At the DFT-PBE level, a two-dimensional (2D) nanosheet of ZrSSe (P-3m1, No. 164) (3 ML) (remark: doubtful) shows an electron affinity of 5.69 eV.
At the DFT-PBE level, the (11-20) TlNaF<sub>2</sub> surface (R-3m, No. 166) (7.0 Å slab) shows an electron affinity of 2.22 eV.
According to rev-vdW-DF2, a two-dimensional (2D) nanosheet of W<sub>2</sub>Se<sub>3</sub>Te (C2/m, No. 12) (2 ML) has an electron affinity of 3.67 eV.
At the rVV10 level, the (11-20) Na<sub>2</sub>TaNbO<sub>6</sub> surface (R-3, No. 148) (11.1 Å slab) shows an electron affinity of 3.78 eV.